## Au₄Ag₅ in I4/mmm
r2SCAN results
density of states within about 0.2 eV of the Fermi level: 0.261 states/eV per atom

## Ru4FeGa5 in P4/mmm, (110) surface, 8.4 Å film
N12 results
density of states within about 0.2 eV of the Fermi level: 0.930 states/eV per atom
spin polarisation near the Fermi level: -6.12 %
largest spin moment on one atom: 2.200 μB